Calculated properties

ScCoSr2PO3 (space group P4/nmm)
functional: r2SCAN
mean local plus induced spin moment per Co atom: 0.66 Bohr magnetons

In5CrCa (space group P4/mmm)
functional: r2SCAN
average volume per atom: 24.5 A^3/atom